First-principles data

At the r2SCAN level, SrBiCuS3 [Cmcm] shows an n-type DOS effective mass of 2.6 m0, a conduction band effective density of states Nc at room temperature of 1.1e+20 cm⁻³, a spacing of the two lowest CBs of 0.17 eV, a mh of 2.9 m0, a hole density-of-states effective mass of 7.6 m0 and a valence band effective density of states Nv at room temperature of 5.3e+20 cm⁻³.

At the r2SCAN level, TlCuZrSeS2 [Cmcm] shows an n-type DOS effective mass of 1.8 m0, a conduction band effective density of states Nc at room temperature of 6.2e+19 cm⁻³, a spacing of the two lowest CBs of 0.00 eV, a mh of 0.57 m0, a hole density-of-states effective mass of 1.2 m0 and a valence band effective density of states Nv at room temperature of 3.3e+19 cm⁻³.

At the r2SCAN level, CaMg30ZnO32 [P4/mmm] shows an n-type DOS effective mass of 0.37 m0, a conduction band effective density of states Nc at room temperature of 5.6e+18 cm⁻³, a spacing of the two lowest CBs of 2.24 eV, a mh of 2.1 m0, a hole density-of-states effective mass of 5.4 m0 and a valence band effective density of states Nv at room temperature of 3.1e+20 cm⁻³.

According to r2SCAN, RbCuH2 [Fd-3m] has an n-type DOS effective mass of 0.25 m0, a conduction band effective density of states Nc at room temperature of 3.1e+18 cm⁻³, a spacing of the two lowest CBs of 1.35 eV, a mh of 2.0 m0, a hole density-of-states effective mass of 3.6 m0 and a valence band effective density of states Nv at room temperature of 1.7e+20 cm⁻³.

According to r2SCAN+U, NaVH3BP2O10 [C2/c] has an n-type DOS effective mass of 17 m0, a conduction band effective density of states Nc at room temperature of 1.7e+21 cm⁻³, a separation between the lowest conduction band and the next one of the same spin of 1.29 eV, a hole density-of-states effective mass of 19 m0, a valence band effective density of states Nv at room temperature of 2e+21 cm⁻³ and a VB1–VB2 splitting in the spin channel of the VBM of 0.31 eV.

At the r2SCAN+rVV10 level, C8H9F8N4NiP [P4/nmm] shows an n-type DOS effective mass of 4.9 m0, a conduction band effective density of states Nc at room temperature of 2.7e+20 cm⁻³, a separation between the lowest conduction band and the next one of the same spin of 0.00 eV, a mh of 23 m0, a hole density-of-states effective mass of 16 m0 and a valence band effective density of states Nv at room temperature of 1.6e+21 cm⁻³.

According to r2SCAN+rVV10, Ba3BiN2 [Cmcm] has an n-type DOS effective mass of 0.59 m0, a conduction band effective density of states Nc at room temperature of 1.2e+19 cm⁻³, a separation between the lowest conduction band and the next one of the same spin of 0.11 eV, a mh of 1.5 m0, a hole density-of-states effective mass of 2.5 m0 and a valence band effective density of states Nv at room temperature of 9.8e+19 cm⁻³.

At the r2SCAN+rVV10 level, Na3CeCl7 [Cm] shows an n-type DOS effective mass of 47 m0, a conduction band effective density of states Nc at room temperature of 8.1e+21 cm⁻³, a spacing of the two lowest CBs of 0.03 eV, a mh of 3.5 m0, a hole density-of-states effective mass of 4.1 m0 and a valence band effective density of states Nv at room temperature of 2.1e+20 cm⁻³.

According to r2SCAN+U, Sr9Co2Mn5O21 [C2/c] has an n-type DOS effective mass of 14 m0, a conduction band effective density of states Nc at room temperature of 1.3e+21 cm⁻³, a separation between the lowest conduction band and the next one of the same spin of 0.00 eV, a mh of 40 m0, a hole density-of-states effective mass of 16 m0 and a valence band effective density of states Nv at room temperature of 1.6e+21 cm⁻³.

According to r2SCAN+rVV10, Cs3PtO2 [Pnnm] has an n-type DOS effective mass of 6.0 m0, a conduction band effective density of states Nc at room temperature of 3.6e+20 cm⁻³, a separation between the lowest conduction band and the next one of the same spin of 0.00 eV, a mh of 6.5 m0, a hole density-of-states effective mass of 8.4 m0 and a valence band effective density of states Nv at room temperature of 6.1e+20 cm⁻³.

According to r2SCAN+rVV10, Ge2Br3F [C2/m] has an n-type DOS effective mass of 0.71 m0, a conduction band effective density of states Nc at room temperature of 1.5e+19 cm⁻³, a spacing of the two lowest CBs of 0.32 eV, a mh of 2.3 m0, a hole density-of-states effective mass of 4.3 m0 and a valence band effective density of states Nv at room temperature of 2.3e+20 cm⁻³.

At the r2SCAN level, LiScGa2Cl6 [P21/c] shows an n-type DOS effective mass of 2.7 m0, a conduction band effective density of states Nc at room temperature of 1.1e+20 cm⁻³, a spacing of the two lowest CBs of 0.05 eV, a mh of 1.9 m0, a hole density-of-states effective mass of 3.1 m0 and a valence band effective density of states Nv at room temperature of 1.4e+20 cm⁻³.

At the r2SCAN level, barium titanium oxide [P63/mmc] shows an n-type DOS effective mass of 0.77 m0, a conduction band effective density of states Nc at room temperature of 1.7e+19 cm⁻³, a spacing of the two lowest CBs of 0.37 eV, a mh of 2.0 m0, a hole density-of-states effective mass of 3.0 m0 and a valence band effective density of states Nv at room temperature of 1.3e+20 cm⁻³.

At the r2SCAN+rVV10 level, Cs2RbSr2Br7 [I4/mmm] shows an n-type DOS effective mass of 0.39 m0, a conduction band effective density of states Nc at room temperature of 6.1e+18 cm⁻³, a spacing of the two lowest CBs of 0.57 eV, a mh of 5.0 m0, a hole density-of-states effective mass of 6.9 m0 and a valence band effective density of states Nv at room temperature of 4.5e+20 cm⁻³.

At the r2SCAN+rVV10 level, lead bromide chloride [R-3m] shows an n-type DOS effective mass of 0.90 m0, a conduction band effective density of states Nc at room temperature of 2.1e+19 cm⁻³, a spacing of the two lowest CBs of 0.14 eV, a mh of 2.6 m0, a hole density-of-states effective mass of 6.3 m0 and a valence band effective density of states Nv at room temperature of 4e+20 cm⁻³.

According to r2SCAN+U, AgV2(P2O7)2 [P-1] has an n-type DOS effective mass of 7.9 m0, a conduction band effective density of states Nc at room temperature of 5.6e+20 cm⁻³, a separation between the lowest conduction band and the next one of the same spin of 0.05 eV, an E_CBM(opposite spin) − E_CBM of 0.92 eV, a mh of 4.4 m0 and a hole density-of-states effective mass of 4.6 m0.

According to r2SCAN+rVV10, Cs2LaGdS4 [P-3m1] has an n-type DOS effective mass of 1.3 m0, a conduction band effective density of states Nc at room temperature of 3.5e+19 cm⁻³, a separation between the lowest conduction band and the next one of the same spin of 0.02 eV, a mh of 2.7 m0, a hole density-of-states effective mass of 4.4 m0 and a valence band effective density of states Nv at room temperature of 2.3e+20 cm⁻³.

According to r2SCAN, ErSeF [Pnma] has an n-type DOS effective mass of 1.0 m0, a conduction band effective density of states Nc at room temperature of 2.6e+19 cm⁻³, a spacing of the two lowest CBs of 0.00 eV, a mh of 0.56 m0, a hole density-of-states effective mass of 0.69 m0 and a valence band effective density of states Nv at room temperature of 1.4e+19 cm⁻³.

According to r2SCAN, CsPO2Cl2 [Pnma] has an n-type DOS effective mass of 0.92 m0, a conduction band effective density of states Nc at room temperature of 2.2e+19 cm⁻³, a spacing of the two lowest CBs of 0.28 eV, a mh of 13 m0, a hole density-of-states effective mass of 15 m0 and a valence band effective density of states Nv at room temperature of 1.5e+21 cm⁻³.

At the r2SCAN+rVV10 level, Cs2NaInP2 [Ibam] shows an n-type DOS effective mass of 0.71 m0, a conduction band effective density of states Nc at room temperature of 1.5e+19 cm⁻³, a spacing of the two lowest CBs of 0.10 eV, a mh of 1.2 m0, a hole density-of-states effective mass of 1.6 m0 and a valence band effective density of states Nv at room temperature of 5.2e+19 cm⁻³.

According to r2SCAN, LaAg6F12 [R-3] has an n-type DOS effective mass of 8.1 m0, a conduction band effective density of states Nc at room temperature of 5.8e+20 cm⁻³, a separation between the lowest conduction band and the next one of the same spin of 0.00 eV, an E_CBM(opposite spin) − E_CBM of 2.31 eV, a mh of 3.9 m0 and a hole density-of-states effective mass of 7.4 m0.

According to r2SCAN+rVV10, Tl3ErTm2Te6 [C2/m] has an n-type DOS effective mass of 2.7 m0, a conduction band effective density of states Nc at room temperature of 1.1e+20 cm⁻³, a spacing of the two lowest CBs of 0.16 eV, a mh of 0.22 m0, a hole density-of-states effective mass of 0.22 m0 and a valence band effective density of states Nv at room temperature of 2.6e+18 cm⁻³.

According to r2SCAN+rVV10, CsCeAgS3 [Cmcm] has an n-type DOS effective mass of 32 m0, a conduction band effective density of states Nc at room temperature of 4.6e+21 cm⁻³, a spacing of the two lowest CBs of 0.00 eV, a mh of 1.6 m0, a hole density-of-states effective mass of 2.5 m0 and a valence band effective density of states Nv at room temperature of 9.8e+19 cm⁻³.

At the r2SCAN+rVV10 level, Fr2PdAs2 [Cmcm] shows an n-type DOS effective mass of 1.8 m0, a conduction band effective density of states Nc at room temperature of 6.2e+19 cm⁻³, a spacing of the two lowest CBs of 0.09 eV, a mh of 1.2 m0, a hole density-of-states effective mass of 2.8 m0 and a valence band effective density of states Nv at room temperature of 1.2e+20 cm⁻³.

At the r2SCAN+rVV10 level, Mo2Te3Se [P3m1] shows an n-type DOS effective mass of 2.3 m0, a conduction band effective density of states Nc at room temperature of 8.9e+19 cm⁻³, a spacing of the two lowest CBs of 0.45 eV, a mh of 1.6 m0, a hole density-of-states effective mass of 1.9 m0 and a valence band effective density of states Nv at room temperature of 6.8e+19 cm⁻³.

At the r2SCAN+rVV10 level, AgVBr6 [R-3] shows an n-type DOS effective mass of 2.2 m0, a conduction band effective density of states Nc at room temperature of 8.1e+19 cm⁻³, a spacing of the two lowest CBs of 0.12 eV, a mh of 1.5 m0, a hole density-of-states effective mass of 5.1 m0 and a valence band effective density of states Nv at room temperature of 2.9e+20 cm⁻³.

According to r2SCAN+rVV10, CuC6O6S2F4·6H2O [P-1] has an n-type DOS effective mass of 12 m0, a conduction band effective density of states Nc at room temperature of 1.1e+21 cm⁻³, a separation between the lowest conduction band and the next one of the same spin of 1.60 eV, an E_CBM(opposite spin) − E_CBM of 1.63 eV, a hole density-of-states effective mass of 15 m0 and a valence band effective density of states Nv at room temperature of 1.4e+21 cm⁻³.

At the r2SCAN+U+rVV10 level, CdI2-type vanadous chloride [P-3m1] shows an n-type DOS effective mass of 14 m0, a conduction band effective density of states Nc at room temperature of 1.3e+21 cm⁻³, a separation between the lowest conduction band and the next one of the same spin of 0.00 eV, a mh of 12 m0, a hole density-of-states effective mass of 17 m0 and a valence band effective density of states Nv at room temperature of 1.8e+21 cm⁻³.

At the r2SCAN level, Fr2RbF3 [Immm] shows an n-type DOS effective mass of 0.37 m0, a conduction band effective density of states Nc at room temperature of 5.7e+18 cm⁻³, a spacing of the two lowest CBs of 1.67 eV, a mh of 2.0 m0, a hole density-of-states effective mass of 6.5 m0 and a valence band effective density of states Nv at room temperature of 4.2e+20 cm⁻³.

According to r2SCAN, Tb2ZrS5 [Pnma] has an n-type DOS effective mass of 0.81 m0, a conduction band effective density of states Nc at room temperature of 1.8e+19 cm⁻³, a spacing of the two lowest CBs of 0.33 eV, a mh of 0.69 m0, a hole density-of-states effective mass of 0.66 m0 and a valence band effective density of states Nv at room temperature of 1.3e+19 cm⁻³.

According to r2SCAN+U, MnAlO3 [P-1] has an n-type DOS effective mass of 13 m0, a conduction band effective density of states Nc at room temperature of 1.2e+21 cm⁻³, a separation between the lowest conduction band and the next one of the same spin of 1.78 eV, a mh of 3.3 m0, a hole density-of-states effective mass of 4.2 m0 and a valence band effective density of states Nv at room temperature of 2.1e+20 cm⁻³.

At the r2SCAN+rVV10 level, BaSn2GeBr8 [P2/m] shows an n-type DOS effective mass of 1.3 m0, a conduction band effective density of states Nc at room temperature of 3.7e+19 cm⁻³, a spacing of the two lowest CBs of 0.08 eV, a mh of 0.57 m0, a hole density-of-states effective mass of 0.56 m0 and a valence band effective density of states Nv at room temperature of 1e+19 cm⁻³.